Crystal & Symmetry & Case & Method & Result \\
\hline
In & P6$_3$/mmc, #194 & (0001) surface plane, 13.8 Å thick & DFT-PBE & density of electronic states g(E) within roughly 0.2 eV on either side of the Fermi level 0.585 states/eV per atom \\
Janus SnSSe & P3m1 & - & rev-vdW-DF2 & lattice constant a 3.776 angstrom; unit-cell parameter c 5.983 angstrom \\
Cu$_2$SnS$_3$ & Cc, #9 & (010) surface plane, 11.4 Å thick & DFT-PBEsol & conduction band minimum below the vacuum level 4.85 eV \\
CuPt-ordered Al$_{0.5}$Ga$_{0.5}$As & - & (11$\bar{2}$0) surface plane, 10.0 Å thick & DFT-PBEsol & conduction band minimum below the vacuum level 4.47 eV \\